formula; space group; system; theory; remark; result
Al3 Co1 Cu1 Hf3 Rh1; #174; -; v2-sregTM; doubtful: the average over energy may be far from the value at the Fermi level itself, and can even change the other way; average DOS within approximately ±0.4 eV of the Fermi level 0.408 states/eV per atom
Ni5 Pt3; #65; neutral vacancy on the Pt sublattice (V_Pt) (next to 10 Ni and 2 Pt), 32-atom supercell; optPBE-vdW; -; "average DOS within approximately ±0.4 eV of the Fermi level 1.537 states/eV per atom; spin polarization near the Fermi level -43.70 %; total magnetic moment per cell 16.46 Bohr magnetons; maximum local spin moment 0.734 Bohr magnetons"
Co1 H3 Lu1; #63; neutral vacancy on the Co sublattice (V_Co), 30-atom supercell; GGA-PBEsol; -; "average DOS within approximately ±0.4 eV of the Fermi level 0.271 states/eV per atom; spin polarization near the Fermi level 2.56 %; total magnetic moment per cell 0.810 Bohr magnetons; maximum local spin moment 0.317 Bohr magnetons"
Ga6 Pd1 Ru5; #12; Zn substitutional on Ga (Zn_Ga) (next to 6 Ga, 1 Pd and 7 Ru), site fraction 1/12; optPBE-vdW; -; average DOS within approximately ±0.4 eV of the Fermi level 0.701 states/eV per atom
Fe1 Ir1 La1 Si2; #119; -; HSE; -; average DOS within approximately ±0.4 eV of the Fermi level 0.351 states/eV per atom
Mg1 Pd4 Sb3 Sr2; #115; neutral vacancy on the Pd sublattice (V_Pd) (site 1 of 3), 30-atom supercell; HSE; -; average DOS within approximately ±0.4 eV of the Fermi level 0.350 states/eV per atom
Ga3 Pd2 Rh1 Sc3; #189; -; GGA-PBEsol; -; average DOS within approximately ±0.4 eV of the Fermi level 0.626 states/eV per atom
Li2ReO3; R-3c; -; r2SCAN+D3(BJ); -; "average DOS within approximately ±0.4 eV of the Fermi level 0.117 states/eV per atom; spin polarization near the Fermi level 14.46 %; maximum local spin moment 1.786 Bohr magnetons"
F6 Pd1 Sb1; #225; neutral vacancy on the Pd sublattice (V_Pd), 32-atom supercell; GGA-PBEsol; -; average DOS within approximately ±0.4 eV of the Fermi level 0.386 states/eV per atom
Ir1 Mg1 Ni1 Sc1; #216; Fe substitutional on Ir (Fe_Ir), site fraction 1/8; N12; -; average DOS within approximately ±0.4 eV of the Fermi level 0.517 states/eV per atom
TiV2Co9; P4/mmm; -; r²SCAN; -; average DOS within approximately ±0.4 eV of the Fermi level 0.900 states/eV per atom
Co1 Ni1 P4 W2; #164; neutral vacancy on the W sublattice (V_W), 32-atom supercell; HSE; -; average DOS within approximately ±0.4 eV of the Fermi level 0.213 states/eV per atom
As4 Fe3 Mn8 Ni1; #215; -; r²SCAN; doubtful; "average DOS within approximately ±0.4 eV of the Fermi level 0.581 states/eV per atom; spin polarization near the Fermi level 61.62 %; maximum local spin moment 3.134 Bohr magnetons"
Al1 C2 Ta1 Ti2; #164; -; r²SCAN; -; average DOS within approximately ±0.4 eV of the Fermi level 0.326 states/eV per atom
Ga2 Hf5 Ru4 Sc1; #139; -; rev-vdW-DF2; -; average DOS within approximately ±0.4 eV of the Fermi level 0.497 states/eV per atom
ordered HfSe1.25Te0.75; #156; Sb substitutional on Se (Sb_Se) (site 3 of 5), site fraction 1/15; HSE06+D3(BJ); doubtful: the average over energy may be far from the value at the Fermi level itself, and can even change the other way; average DOS within approximately ±0.4 eV of the Fermi level 0.122 states/eV per atom
Ag1 F8 Ni2 Zn1; #65; neutral Ag-on-Ni antisite defect (Ag_Ni), 24-atom supercell; LDA; not the ground state; "average DOS within approximately ±0.4 eV of the Fermi level 0.673 states/eV per atom; total magnetic moment per cell 0.000 Bohr magnetons; maximum local spin moment 0.000 Bohr magnetons"
C4 Ga1 Ti8; #87; -; GGA-PBEsol; -; average DOS within approximately ±0.4 eV of the Fermi level 0.603 states/eV per atom
Ag1 Pt6 Zr1; #123; -; MS2; -; average DOS within approximately ±0.4 eV of the Fermi level 0.767 states/eV per atom
In2 Ir1 Rh1; #225; Co substitutional on Ir (Co_Ir), site fraction 1/8; r²SCAN; -; "average DOS within approximately ±0.4 eV of the Fermi level 0.433 states/eV per atom; spin polarization near the Fermi level 7.16 %; maximum local spin moment 1.550 Bohr magnetons"
Ca4Ag16Bi3Sb; P-43m; -; OFR2; doubtful; average DOS within approximately ±0.4 eV of the Fermi level 0.337 states/eV per atom
YCu11Zn; P-1; -; GGA-PBEsol; -; average DOS within approximately ±0.4 eV of the Fermi level 0.372 states/eV per atom
Hf1 S7 Sn3 Te1; #156; -; HSE06+D3(BJ); -; average DOS within approximately ±0.4 eV of the Fermi level 0.084 states/eV per atom
C4 Si1 Ti1 W2; #156; N substitutional on C (N_C) (next to 4 W), site fraction 1/16; GGA-PBEsol; doubtful: the average over energy may be far from the value at the Fermi level itself, and can even change the other way; average DOS within approximately ±0.4 eV of the Fermi level 0.408 states/eV per atom
VW3N4; Pmm2; Bi substituting for W (site 1 of 3), 1 in 12; r²SCAN; -; average DOS within approximately ±0.4 eV of the Fermi level 0.472 states/eV per atom
Al3 La3 Pd1 Si2; #157; neutral Si-on-Al antisite defect (Si_Al), 27-atom supercell; r²SCAN; -; average DOS within approximately ±0.4 eV of the Fermi level 0.419 states/eV per atom
As4 Ru6 Y1; #187; Pb substitutional on As (Pb_As) (9-fold site), site fraction 1/12; vdW-DF3-opt1; -; average DOS within approximately ±0.4 eV of the Fermi level 0.632 states/eV per atom
Ag1 Mg2 Y1; #63; neutral Y-on-Mg antisite defect (Y_Mg), 32-atom supercell; LDA; -; average DOS within approximately ±0.4 eV of the Fermi level 0.675 states/eV per atom
In1 Ni2 Sn4 Y4; #2; -; vdW-DF-cx; -; average DOS within approximately ±0.4 eV of the Fermi level 0.510 states/eV per atom
Pt2 Sc3 Sn3; #157; neutral native Sc interstitial (Sc_i), 24-atom supercell; r²SCAN; -; average DOS within approximately ±0.4 eV of the Fermi level 0.453 states/eV per atom
Ba3Pt7B2; C2/m; -; vdW-DF2; -; average DOS within approximately ±0.4 eV of the Fermi level 0.283 states/eV per atom
Al3 Rh1 Sc2 Si2 Y1; #38; neutral vacancy on the Rh sublattice (V_Rh), 36-atom supercell; rSCAN; -; average DOS within approximately ±0.4 eV of the Fermi level 0.370 states/eV per atom